Calculated properties

| compound | space group | theory | electron effective mass [m_e] |
|---|---|---|---|
| SnZnS2 | Cm | MS-PBEl | 0.34 |
| CsRb2Au3SbAs | R3m | PBEsol | 0.29 |
| In3GaAl8As12 | Cm | LDA | 0.07 |